DFT results

Ga$_5$InP$_4$Sb$_2$ [P3m1] | PET-OMAD-S (machine-learned potential) | ΔE$_f$ -0.22 eV atom⁻¹
Cu$_2$Se$_3$ [Cmcm] | MACE-MPA-0 (machine-learned potential) (remark: doubtful: it includes the strain energy of another functional's geometry) | ΔE$_f$ -0.02 eV atom⁻¹
face-centered cubic nickel | DFT (PBEsol) | crystal density 9.359 g cm⁻³ | average distance from each atom to its closest neighbor 2.451 Å | a-axis lattice constant 3.467 Å | average Ni-site bond length (12 nearest neighbors) 2.451 Å [experiment: density = 8906 kg/m³, or 8.906 g/cm³ (293 K, 99.9% pure), a = 3.524 Å (cubic)]
W$_2$CoPtSi$_2$ [R$\bar{3}$m] | r²SCAN+rVV10 | ΔE$_f$ 0.35 eV atom⁻¹
AlSBr [P3m1] | evGW0@PBEsol | computed direct gap E$_g$,dir 4.760 eV
CsMg$_2$Hg$_2$As$_3$ [Pmmm] | r2SCAN meta-GGA | CBM effective mass 0.07 m_e
Ta4TiPt3 [Cmmm] | LAK | density of states within about 0.2 eV of the Fermi energy 0.585 states/eV per atom
Nb$_3$VAu$_2$ [P1] | PET-MAD-S 1.6 (machine-learned potential) | isotropic shear modulus μ (Hill approximation) 43.10 GPa | Young's modulus (Voigt–Reuss–Hill average) 118.6 GPa | ν$_{VRH}$ 0.377 | polycrystalline longitudinal sound velocity 4.302 km s⁻¹ | polycrystalline transverse sound velocity 1.915 km s⁻¹ | θ$_D$^el 250.0 K
monoclinic Ba$_2$BiTaO$_6$, uniaxially strained by -3% along [010] | PET-OMat-S+D3(BJ) (machine-learned potential) | energy relative to the unstrained structure 6.745 meV/atom | uniaxial stress (tension positive) -4.577 GPa
SnCd$_5$S$_2$Se$_4$ [C2/m] | PET-MAD-S 1.6 (machine-learned potential) | isotropic shear modulus μ (Hill approximation) 29.87 GPa | Young's modulus (Voigt–Reuss–Hill average) 77.28 GPa | ν$_{VRH}$ 0.293 | polycrystalline longitudinal sound velocity 3.978 km s⁻¹ | polycrystalline transverse sound velocity 2.151 km s⁻¹ | θ$_D$^el 252.3 K
Hg3WN4 [I-42m] | MACE-MPA-0 (machine-learned potential) | single-crystal elastic constant C44 22.46 GPa | ν$_{VRH}$ 0.406 | polycrystalline longitudinal sound velocity 3.547 km s⁻¹ | polycrystalline transverse sound velocity 1.411 km s⁻¹ | θ$_D$^el 186.7 K
Sc$_2$ZnSb$_4$ [P$\bar{4}$m2], under biaxial strain of -1.6% in the (001) plane | PET-MAD-S 1.6 (machine-learned potential) | volume 24.0 Å3/atom